Calculated properties

Within PBEsol on HSE06+D3(BJ) geometries, an O dangling bond (backed by three Hf) (charge +1; 1.5 Å into the amorphous HfO2 from the interface; nearest its centre are O at 0.0 Å, O at 1.5 Å and Hf at 2.2 Å) in a stack of amorphous HfO$_{2}$/monolayer MoS$_{2}$ stack (remark: atoms' shifts narrowly missed their lab check; one small model of the interface; the defect has rebonded away from its first site) is found to have an initial-state shift in the 1s binding energy of one oxygen atom caused by the defect centered 3.6 Å away of 0.32 eV, an initial-state shift in the 1s binding energy of one oxygen atom caused by the defect centered 3.7 Å away of 0.21 eV and an initial-state shift in the 1s binding energy of one oxygen atom caused by the defect centered 3.8 Å away of 0.22 eV.
An O vacancy with added H and F (charge +2; 2.9 Å into the amorphous InGaZnO4 from the interface; nearest its centre are Zn at 0.9 Å, F at 1.5 Å and O at 1.7 Å) in a stack of amorphous SiO2 on amorphous InGaZnO4 was studied in PBEsol on HSE06 geometries (remark: atoms' shifts narrowly missed their lab check; one small model of the interface; includes a wider rearrangement of the stack), where its initial-state ΔBE(O 1s) due to the defect (single atom, lower ΔBE of 2 site types 3.8 Å from defect center) equals 0.34 eV, its defect-induced O 1s core-level binding energy shift (initial-state approximation, single atom at 3.8 Å from the defect centre, higher-valued of 2 groups there) equals 0.74 eV, its initial-state shift in the 1s binding energy of one oxygen atom caused by the defect centered 3.9 Å away equals 0.90 eV, its initial-state shift in the 1s binding energy of one oxygen atom caused by the defect centered 4.2 Å away equals 0.57 eV, its initial-state shift in the 3d binding energy of one indium atom caused by the defect centered 4.3 Å away equals 0.49 eV and its initial-state shift in the 1s binding energy of one oxygen atom caused by the defect centered 4.5 Å away equals 0.56 eV.
Within PBEsol on HSE06 geometries, an O vacancy (charge -2; 5.9 Å into the monoclinic HfO2 from the interface; nearest its centre are Hf at 1.8 Å, Hf at 1.9 Å and Hf at 2.0 Å) in a stack of m-phase HfO$_{2}$(001) on an amorphous SiO$_{2}$ layer (remark: atoms' shifts narrowly missed their lab check; one small model of the interface) is found to have a defect-induced ΔE$_{B}$(O 1s) (initial state, one atom 2.9 Å from the defect center, 3rd highest of 3 distinct values there) of -0.47 eV, a defect-induced O 1s BE shift without final-state effects (one atom 2.9 Å from the defect center, 2nd highest signed value of the 3 site types there) of -0.39 eV, an initial-state O 1s binding-energy shift caused by the defect (mean over 2 atoms 2.9 Å from the defect's centre, the highest in value of 3 sorts there) of -0.29 eV, an initial-state shift in the 1s binding energy of one oxygen atom caused by the defect centered 3.1 Å away of -0.39 eV, an initial-state shift in the 1s binding energy of one oxygen atom caused by the defect centered 3.4 Å away of -0.42 eV and an initial-state shift in the 4f binding energy of one hafnium atom caused by the defect centered 3.5 Å away of -0.38 eV.